DFT results

According to PBEsol, hexagonal In2 Ni3 Pd1 [P-6m2, #187] (-1% biaxial strain in the (0001) plane) has an average volume per atom of 16 Å³/atom. At the MACE-MPA-0 (machine-learned potential) level, cubic Ba1 Hf1 O6 Sr1 Ti1 [F-43m, #216] shows an average volume per atom of 14 Å³/atom.